Simulation summary

rocksaline MgN₂W, +2% biaxial strain in the (0001) plane
functional: r²SCAN
remark: doubtful: two programs disagree under PBEsol
mean electron effective mass: 0.45 m_e

Ca₃O₈V₂ (space group C2, #5)
functional: PBEsol
mean electron effective mass: 2.30 m_e